Computed values

Calculations on PtNiSc2 (P4/mmm) with r2SCAN meta-GGA yield a heat of formation of -0.89 eV atom⁻¹.

Calculations on Al8Zn5Mo (I-4m2) with r2SCAN meta-GGA yield a heat of formation of 0.00 eV atom⁻¹.

Calculations on MnZrSi2 (Pbam) with r2SCAN meta-GGA yield a heat of formation of -0.65 eV atom⁻¹.

Calculations on CoZr2Sb (P2_1/m) with r2SCAN meta-GGA yield a heat of formation of -0.57 eV atom⁻¹.

Calculations on NH4Te2 (I-42m) with r2SCAN+rVV10 yield a heat of formation of -0.22 eV atom⁻¹.

With r2SCAN+rVV10, we obtain for Bi4AgPt3Sr2 (P-4m2) a heat of formation of -0.55 eV atom⁻¹.

With r2SCAN meta-GGA, we obtain for Sn2IrRhNb2 (Pm) a heat of formation of -0.62 eV atom⁻¹.

With r2SCAN meta-GGA, we obtain for CuNi8Ca3 (R-3m) a heat of formation of -0.12 eV atom⁻¹.

Calculations on Gd3Mg2Au3Al (Amm2) with r2SCAN meta-GGA yield a heat of formation of -0.74 eV atom⁻¹.

With r2SCAN meta-GGA, we obtain for ZnFeCr2N (P4/mmm) a heat of formation of -0.19 eV atom⁻¹.

Calculations on Sn2Sr (P6_3mc) with r2SCAN meta-GGA yield a heat of formation of -0.60 eV atom⁻¹.

With r2SCAN meta-GGA, we obtain for K6CdO4 (P63mc) a heat of formation of -1.26 eV atom⁻¹.